Formula, Case, Functional, Remark, Isotropic ⁹¹Zr hyperfine coupling a [MHz]
m-zirconia, "calcium-vacancy pair (CaZr–VO), charge -1, spin 1/2, on the O site with 3 Zr at a mean 2.09 Å, about C1 symmetry, nucleus: Zr with 7 O at 2.06 to 2.27 Å, 3.4 Å from the atom with the most spin", r²SCAN on HSE06 geometries, "hardly checked against measurements for such a metal; much of the isotropic part may be the PAW potential's error; the isotropic part is numerically unsure by about 3 MHz; the orbital term is left out, and may be large; the isotropic part lacks core polarization; in a test radical the isotropic part was over 25% off the all-electron value", -8.31